Calculated properties

formula; system; theory; remark; energy relative to the bulk rutile (P42/mnm) phase and free HF at 0 K [meV per cation]; energy of the crystal that it was cut from relative to the bulk rutile (P42/mnm) phase [meV per cation]
freestanding anatase-phase (I41/amd) TiO2 nanosheet with (112) faces and 6 cation layers; each surface carrying 3 added HF per 29 Å²; PBEsol on r2SCAN+rVV10 geometries; "not checked against measurements; these methods wrongly put other TiO2 phases below rutile"; -378.6; -63.4